DFT results

a-SiO₂ with 4.1 Si-CH₃ groups/nm², etch step (*O)3Si(CH3) + HF(g) + NH3(g) → (*O)2SiF(CH3) + *OH + NH3(g) (HF breaking the Si-O back bond, with NH3 as the proton's relay), initial coordination shell of the reacting Si: 3 O at 1.62, 1.64 and 1.67 Å plus 1 C at 1.85 Å, scissile bond 1.62 Å, supercell area 1.45 nm² by rev-vdW-DF2//r2SCAN+rVV10 (remark: not checked against measurements; one patch of a glass that a learned potential made; one site of one small amorphous model) → co-adsorption energy of the two reactant molecules (negative if bound) -1.08 eV, reaction energy ΔE at the most favourable site found (isolated reactants to isolated products) -2.04 eV